Simulation summary

rev-vdW-DF2//r²SCAN+rVV10 run on clean (110) surface of tungsten, reaction MoCl5 → MoCl4* + Cl* at a full inhibitor layer of imidazole (bound by imidazole → C3H3N2* + ½ H2; 6.1 per nm²), 1.48 nm² cell (remark: not checked against measurements; the adsorbed precursor is ionized, so this holds only at about one per cell; the inhibitors move aside, over an unknown barrier) finished: activation barrier (from the adsorbed state) = 1.65 eV
r²SCAN+rVV10 run on clean TiN(100), MoO2Cl2 adsorbed on a full inhibitor layer of octylphosphonic acid (bound by OctPO3H2 → PC8H18O3* + ½ H2; 5.0 per nm²), 1.78 nm² cell (remark: not checked against measurements) finished: molecular adsorption energy (negative if bound) = -0.58 eV